Calculated properties

With DFT (r2SCAN), we obtain for FePd5Ga2 (space group Pbam) a computed band gap of 0.00 eV.